Computed values

Within r2SCAN+U, manganese orthogermanate (No. 55) is found to have an electron mass parallel to the c-axis of 0.32 m_e, an electron effective mass m_e* along the b direction of 0.32 m_e and an effective electron mass in the a direction of 0.34 m_e.
Ba6Bi2SbAs (No. 14) was studied in r2SCAN+rVV10, where its m_e* (15° from [10−1]) equals 0.21 m_e, its electron effective mass m_e* along the b direction equals 0.23 m_e and its m_e* (20° from [101]) equals 0.24 m_e.
Within r2SCAN+rVV10, K2AcNpTe4 (No. 10) is found to have an electron effective mass m_e* along the b direction of 0.58 m_e, a m_e* (5° from [101]) of 0.60 m_e and a m_e* (3° from [10−1]) of 1.9 m_e.
Within r2SCAN+rVV10, Nd2Br5 (No. 11) is found to have an electron effective mass m_e* along the b direction of 0.80 m_e, a m_e* (8° from [10−1]) of 2.6 m_e and a m_e* (21° from [101]) of 15 m_e.